Simulation summary

WMoTe4 (space group Cm) was studied in PBE+D3(BJ), where its atomic volume equals 24 Å³/atom.

Within r²SCAN, Pb2SnSeTe2 (space group Imm2) is found to have an atomic volume of 32 Å³/atom.